Calculations on an O atom (neighbours Ga at 1.84 Å (which has 4 O), Ga at 1.96 Å (5 O), In at 2.11 Å (5 O); 2.43 Å from the defect) at an O vacancy (charge +2; the missing O was bonded to 1 In, 1 Ga and 1 Zn; nearest metals In at 2.5 Å, Zn at 2.7 Å, Ga at 2.8 Å, Zn at 3.0 Å and In at 3.1 Å) in amorphous InGaZnO4 of low density (5.24 g/cm³) (1 eV broadening, energy scale calibrated to ZnO's measured peak) with LAK with a full core hole on r²SCAN geometries (remark: such values missed their lab check; a learned potential made the glass) yield an O K-edge absorption threshold (taken at a cross-section of 0.25 Mb) of 532.06 eV, an O K-edge absorption centroid position in the 528–548 eV window of 538.59 eV, an energy position of peak 1 of 4 in the O K-edge X-ray absorption near-edge structure of 534.9 eV, an energy of the 2nd of 4 peaks in the O K-edge XANES of 538.7 eV, an E_peak (O K-edge absorption, peak 3 of 4) of 542.3 eV and an E_peak (O K-edge XAS, peak 4 of 4) of 545.4 eV.